Cs2RuBrCl5 (I4mm, #107) was studied in MACE-MPA-0 (machine-learned potential), where its v_t (polycrystal) equals 1.126 km s⁻¹ and its Debye temperature (elastic) equals 114.9 K. MnP-type NiSi was studied in PBEsol+DMFT, where its max. long-lived d moment (PM state) equals 0.019 Bohr magnetons, its highest instantaneous on-site magnetic moment of the d electrons equals 0.973 Bohr magnetons and its quasiparticle mass enhancement equals 1.105. Y3CuAl3Sn2 (P-62m, #189) was studied in HSE06 hybrid DFT, where its electronic density of states near the Fermi level (within about 0.2 eV) equals 0.368 states/eV per atom. AuLi (P213, #198) (at the lattice parameters of AuZn) was studied in DFT-LDA, where its electronic density of states near the Fermi level (within about 0.2 eV) equals 0.237 states/eV per atom. SnGe5Si2 (Pmm2, #25) was studied in HSE06 hybrid DFT, where its enthalpy of formation equals 0.05 eV/atom. MgZnSSe (R3m) (at 1 GPa) was studied in HSE06 hybrid DFT, where its calculated min. direct gap equals 2.797 eV. Within r²SCAN+D4, LiH (R3m, #160) is found to have a calculated min. direct gap of 3.873 eV. Within DFT-LDA, Pb3Ge5 (Pmm2, #25) (at the lattice parameters of Sn3Ge5) is found to have an electronic density of states near the Fermi level (within about 0.2 eV) of 0.151 states/eV per atom. Within r2SCAN meta-GGA, Zr2MoAu (Fm-3m, #225) (at the lattice parameters of Ti2MoAu) is found to have a total EPC strength λ of 0.427 and an electronic mean free path ℓ at 300 K of 6.052 nm. Li2MgPbSe3S (P1) was studied in optB88-vdW, where its enthalpy of formation equals -0.98 eV/atom. Within PET-OMat-S (machine-learned potential), Ag3TaSe4 (P-43m, #215) is found to have a volume of 30.9 Å³/atom. Y3Rh2Ag (P4/mmm, #123) (at the lattice parameters of Sc3Rh2Ag) was studied in r2SCAN meta-GGA, where its ρ_ph(300 K) in the ab plane equals 12.10 μΩ-cm, its ρ_c (phonon-limited, 300 K) equals 15.44 μΩ-cm, its total EPC strength λ equals 0.324 and its electronic mean free path ℓ at 300 K equals 9.851 nm.